DFT results

| Crystal | Space group | Theory | Result |
|---|---|---|---|
| Cu2In2TeS3 | C2 | the study of doping limits (r²SCAN, against HSE06's band edges) | n-type doping limit (E_CBM − E_F) -0.15 eV; p-type Fermi level limit above E_v -0.12 eV; larger of the n-type and p-type doping limits -0.12 eV |
| CsSb4O6I | P6/mmm, no. 191 | the study of doping limits (r²SCAN, against HSE06's band edges) | n-type doping limit (E_CBM − E_F) 0.40 eV |
| HgIn4As4Se | R3m, no. 160 | the study of doping limits (r²SCAN+rVV10, against HSE06's band edges) | n-type doping limit (E_CBM − E_F) -0.64 eV; p-type Fermi level limit above E_v 0.71 eV; lower of the n-type and p-type doping limits -0.64 eV |
| Cu2CdO4 | Fddd | the study of doping limits (r²SCAN, against HSE06's band edges) | n-type doping limit (E_CBM − E_F) -0.40 eV; p-type Fermi level limit above E_v 0.55 eV |
| SrCa2O3 | P-3m1, no. 164 | the study of doping limits (r²SCAN, against HSE06's band edges) | n-type doping limit (E_CBM − E_F) 0.11 eV; p-type Fermi level limit above E_v 0.09 eV |
| HgGa4As4S | R3m, no. 160 | the study of doping limits (r²SCAN, against HSE06's band edges) | n-type doping limit (E_CBM − E_F) -0.07 eV; p-type Fermi level limit above E_v 0.64 eV; larger of the n-type and p-type doping limits 0.64 eV |
| Zn2ZrTiN4 | Pc, no. 7 | the study of doping limits (r²SCAN, against HSE06's band edges) | n-type doping limit (E_CBM − E_F) 1.07 eV; p-type Fermi level limit above E_v 1.54 eV; lower of the n-type and p-type doping limits 1.07 eV |
| K7NaSn8O12 | R32 | the study of doping limits (r²SCAN, against HSE06's band edges) | n-type doping limit (E_CBM − E_F) 0.72 eV |
| Cu2HgSnTe2S2 | C2 | the study of doping limits (r²SCAN+rVV10, against HSE06's band edges) | n-type doping limit (E_CBM − E_F) 0.21 eV; p-type Fermi level limit above E_v -0.02 eV |
| Zn2InAl3Se8 | P-4, no. 81 | the study of doping limits (r²SCAN+rVV10, against HSE06's band edges) | n-type doping limit (E_CBM − E_F) 0.63 eV; p-type Fermi level limit above E_v 0.91 eV; lower of the n-type and p-type doping limits 0.63 eV |
| In2Ga7AlAs10 | P1, no. 1 | the study of doping limits (r²SCAN+rVV10, against HSE06's band edges) | n-type doping limit (E_CBM − E_F) -0.35 eV; p-type Fermi level limit above E_v -0.61 eV |
| kesterite-type copper zinc tin selenide | - | the study of doping limits (r²SCAN, against HSE06's band edges) | n-type doping limit (E_CBM − E_F) 0.17 eV; p-type Fermi level limit above E_v 0.12 eV |
| Zn2Ge2AsP3 | C2 | the study of doping limits (r²SCAN, against HSE06's band edges) | n-type doping limit (E_CBM − E_F) 0.48 eV; p-type Fermi level limit above E_v -0.21 eV |
| stannite Cu2CdGeSe4 | I-42m | the study of doping limits (r²SCAN, against HSE06's band edges) | n-type doping limit (E_CBM − E_F) 0.15 eV; p-type Fermi level limit above E_v 0.11 eV |
| KSbS2 | C2/c | the study of doping limits (r²SCAN, against HSE06's band edges) | n-type doping limit (E_CBM − E_F) 0.46 eV |
| Cs2NdTbTe4 | P2/c, no. 13 | the study of doping limits (r²SCAN, against HSE06's band edges) | n-type doping limit (E_CBM − E_F) -0.88 eV; p-type Fermi level limit above E_v -0.38 eV |
| Li2SiTe3 | Cmc21 | the study of doping limits (r²SCAN, against HSE06's band edges) | n-type doping limit (E_CBM − E_F) 0.58 eV |
| CsGaSb4Si2Se12 | I-42d, no. 122 | the study of doping limits (r²SCAN+rVV10, against HSE06's band edges) | n-type doping limit (E_CBM − E_F) 1.30 eV; p-type Fermi level limit above E_v 1.23 eV; lower of the n-type and p-type doping limits 1.23 eV |
| Ba3SiO5 | I4/mcm | the study of doping limits (r²SCAN, against HSE06's band edges) | n-type doping limit (E_CBM − E_F) 0.72 eV; p-type Fermi level limit above E_v 0.56 eV |
| As2Se3 | C2/m | the study of doping limits (r²SCAN+rVV10, against HSE06's band edges) | n-type doping limit (E_CBM − E_F) 0.29 eV; p-type Fermi level limit above E_v -0.17 eV |
| Zn2GeSiAs4 | I-4, no. 82 | the study of doping limits (r²SCAN, against HSE06's band edges) | n-type doping limit (E_CBM − E_F) 0.30 eV; p-type Fermi level limit above E_v -0.31 eV |
| LiAgCuMg4In2AlS10 | C2 | the study of doping limits (r²SCAN, against HSE06's band edges) | n-type doping limit (E_CBM − E_F) 0.69 eV; p-type Fermi level limit above E_v 0.87 eV; lower of the n-type and p-type doping limits 0.69 eV |
| ordered Sn0.1Ge0.9 | P-1, no. 2 | the study of doping limits (r²SCAN+rVV10, against HSE06's band edges) | n-type doping limit (E_CBM − E_F) -0.55 eV; p-type Fermi level limit above E_v -1.60 eV |
| Cs2Ta2W9S22 | Amm2, no. 38 | the study of doping limits (r²SCAN, against HSE06's band edges) | n-type doping limit (E_CBM − E_F) 0.10 eV |